DFT results

aqueous-phase water attack that breaks the Si-O bond of the Si oxynitride model cluster Si(OH)3-OSi(NH2)3, associative pathway in pure water, 3 extra explicit H2O / r2SCAN-D4/SMD//B3LYP-D4 (remark: this method missed its lab check) / Gibbs energy of the reactant complex relative to the separated reactants (25 °C): -9.0 kJ/mol / Gibbs energy of the first intermediate relative to the separated reactants (adduct, 25 °C): 49.8 kJ/mol / Gibbs energy of the second transition state relative to the separated reactants (2 H transfers, 25 °C): 58.9 kJ/mol / Gibbs energy of the second intermediate relative to the separated reactants (adduct, 25 °C): 30.0 kJ/mol / Gibbs energy of the third transition state relative to the separated reactants (Si-O breaks, 25 °C): 46.6 kJ/mol / Gibbs energy of the product complex relative to the separated reactants (25 °C): 5.2 kJ/mol